{"compound": "amorphous InGaZnO4 of low density (4.75 g/cm³)", "system": "O atom (bonded to 3 In and 1 Zn; 3.17 Å from the defect) at interstitial H (charge +1; as a hydroxyl; nearest metals Zn at 2.5 Å, Ga at 2.6 Å, Zn at 2.6 Å, In at 2.6 Å and In at 2.8 Å)", "method": "r²SCAN", "remark": "not checked against measurements; a learned potential made the glass; without the cell's charged background, about 0.2 eV higher per unit of positive charge; with the core hole its sign may differ", "initial-state O 1s binding-energy shift (relative to its element's mean in the defect-free film) [eV]": 0.21, "initial-state O 1s binding-energy shift (relative to the same atom without the defect) [eV]": 0.21}